DFT results

1. orthorhombic SnAlPt$_{4}$Ge$_{2}$ (Cmc2$_{1}$, #36), (010) face: r²SCAN surface energy γ 1.26 J/m^2
2. Ba2YInO5 (Ima2), (211) surface: r²SCAN surface energy γ 1.00 J/m^2
3. orthorhombic ThTeS (Pnma, #62), (101) face: r²SCAN surface energy γ 0.55 J/m^2
4. trigonal Pb$_{2}$Nb$_{2}$C (P$\bar{3}$m1, #164): r²SCAN magnetic moment per atom 0.00 μB/atom
5. triclinic Ca$_{15}$Ge$_{7}$Si$_{2}$O$_{32}$ (P1, #1): r²SCAN magnetic moment per atom 0.00 μB/atom
6. hexagonal Mg$_{30}$BaB$_{42}$ (P$\bar{6}$2m, #189): r²SCAN ΔH$_{f}$ -0.15 eV per atom
7. trigonal Cd$_{2}$MgP$_{2}$ (P$\bar{3}$m1, #164): HSE theoretical energy band gap 0.95 eV
8. Sc6Nb3C8 (P1): r²SCAN mass per unit volume 4.88 g cm⁻³, energy relative to competing phases 32 meV per atom, cohesive energy per atom 6.83 eV per atom, total DOS at the Fermi energy 0.16 per eV per atom